First-principles data

When an isolated Cu atom dissolved in low-density a-SiO₂ (charge state -1, ground-state site in each structural model, averaged over models) is calculated with r²SCAN (remark: this method missed its lab check; the glass is a bond-switching model), the first-neighbour distance of the Cu atom is 1.94 Å.
We ran r²SCAN on an additional copper atom in the amorphous HfO₂ matrix (charge state 0, ground-state site in each structural model, averaged over models) (remark: this method missed its lab check; a learned potential made the glass; charge or spin leaves the guest in some cells) and found that its first-neighbour distance of the Cu atom is 1.96 Å.
We ran r²SCAN on an extra Cu atom in borosilicate glass with four B to 15 Si (charge state +2, ground-state site in each structural model, averaged over models) (remark: this method missed its lab check; the glass is a bond-switching model) and found that its first-neighbour distance of the Cu atom is 1.92 Å.
We ran r²SCAN on an additional copper atom in the amorphous MgAl₂O₄ matrix (charge state +1, ground-state site in each structural model, averaged over models) (remark: this method missed its lab check; a learned potential made the glass) and found that its first-neighbour distance of the Cu atom is 1.90 Å.
When Cu on Si's site at the Si core of the basal 90° Shockley partial in SiC (space group P63mc) (4H polytype, Burgers vector 1/3⟨1-100⟩, line along ⟨11-20⟩, glide plane (0001), core structure: glide set, with the double-period reconstruction, one defect per 12.3 Å of line) is calculated with r²SCAN, the distance between copper and its closest atom in the bulk, charge -1 is 1.99 Å, the Lowdin charge of Cu, bulk defect in charge state -1 is 1.12 e and the Hirshfeld-projected atomic moment of copper in the bulk for defect charge -1 is 0.62 Bohr magnetons.
We ran r²SCAN on one Cu atom inserted into a silicon-rich a-SiN:H network containing 13% hydrogen (charge state -1, ground-state site in each structural model, averaged over models) (remark: this method missed its lab check; the glass is a bond-switching model; the guest binds to a flaw of the glass in some cells) and found that its first-neighbour distance of the Cu atom is 1.79 Å.